Calculated properties

Within r²SCAN + a Boltzmann size-effect model, Lu2Ni2Al [Immm] (single-crystalline, (010) top surface, in-plane current with I ⟂ [100], specularity parameter p = 0 at all surfaces) (remark: not checked against measurements; its bulk resistivity comes from a calculation that missed its lab check) is found to have a ρ_film (5 nm, 295 K) of 32.3 μΩ-cm, a ρ_film (10 nm, 295 K) of 26.9 μΩ-cm and a ρ_film (20 nm, 295 K) of 24.3 μΩ-cm.